Computed values

Crystal	Space group	Functional	Calculated energy gap [eV]
TiGeO4	I-4m2	DFT (r2SCAN)	2.8
tetragonal LiSn2	I4_1/amd	DFT (r2SCAN)	0.0